First-principles data

Calculations on substitutional Sc (Mo site) at the 1/2⟨111⟩ dislocation of edge character in molybdenum (Mo) (space group #229) (slip vector 1/2⟨111⟩ on (110), line sense along ⟨112⟩, one defect per 7.7 Å of dislocation length) with GGA-PBEsol yield a distance from Sc to its nearest atom (in the bulk) of 2.75 Å and a Löwdin charge of Sc (in the bulk) of 0.14 e.
Calculations on an Sc atom inserted into amorphous Al$_2$O$_3$ (charge state +3, averaged over the lowest-energy site in each cell) with r²SCAN (remark: this method missed its lab check; a learned potential made the glass) yield a distance from Sc to its nearest atom of 1.99 Å.
Calculations on Sc on Hf's site at the I2 stacking fault on (0001) in Hf (space group P63/mmc) with r²SCAN yield a distance from Sc to its nearest atom (on the site nearest the fault plane) of 3.161 Å, a distance from Sc to its nearest atom (far from the fault) of 3.136 Å and a relaxation volume (far from the fault) of 1.0 Å³.